DFT results

monoclinic MnNbSi<sub>2</sub> (No. 4), +0.8% uniaxial deformation along [010] / PBEsol / first-shell Mn bond distance (max.): 2.289 Å / mean ε<sub>trans</sub>: -0.229 %
cubic CuIn<sub>4</sub>GaS<sub>8</sub> (No. 216), +2% (111) biaxial strain / rev-vdW-DF2 / mean density of states in a window of roughly ±0.4 eV centred on E<sub>F</sub>: 0.099 states/eV per atom